Simulation summary

At the r2SCAN+U+rVV10 level, the (111) face of CuMoO4-III (space group P-1, triclinic) shows an ionization potential of 7.36 eV.

At the HSE level, Al2SiO5 (space group C2/c, monoclinic) shows a net moment of 0.00 μB per atom.

According to r²SCAN, Sc8B8N3Cl (space group P3m1, trigonal) has a density of 3.89 g/cm³, an energy above competing phases of 37 meV/atom, a cohesive energy of 6.21 eV/atom and a states at Fermi level of 0.32 per eV per atom.

According to the study of doping limits (r2SCAN+rVV10, against HSE06's band edges), LiAl2SbTe2 (space group I-4m2) has a p-type doping limit above the valence-band top of 0.44 eV, a n-type doping limit below the conduction-band bottom of 0.21 eV and a lower doping limit of 0.21 eV.

At the r²SCAN level, Sc2Ti3B2C4 (space group P6_3/mmc, hexagonal) shows a shear modulus of 158 GPa and a Young's modulus of 379 GPa.

According to HSE, Nd8BiO4(AsO4)7 (space group P1, triclinic) has a density of 6.10 g/cm³ and an energy above competing phases of 47 meV/atom.

At the HSE level, Rb4Ca3WO8 (space group P6_3/mmc, hexagonal) shows a calculated band gap of 3.63 eV.

At the r²SCAN level, the (112) surface of ZrAl2Ge (space group I4/mmm) shows a surface energy of 1.09 J/m².

According to HSE, Ba4Ge5Si3O20 (space group P1) has a calculated least direct gap of 5.57 eV, a density of 4.23 g/cm³ and an energy above competing phases of 25 meV/atom.

According to r²SCAN, ZnAl2GeAs4 (space group P-42m) has an energy of formation of -0.40 eV per atom.

At the r²SCAN level, Zr11SnN16 (space group Pm, monoclinic) shows a shear modulus of 96 GPa and a Young's modulus of 248 GPa.

At the r²SCAN level, Ta2NbB6 (space group P6/mmm, hexagonal) shows a net moment of 0.00 μB per atom.